DFT results

With HSE, we obtain for Li₂NbSbO₆ [R3̄] a mass per unit volume of 5.185 g cm⁻³, a ⟨d_NN⟩ of 1.968 Å, a unit-cell parameter a of 5.132 Å, a c lattice constant of 13.67 Å and an avg. NN distance at the Sb site (6 neighbors) of 1.972 Å.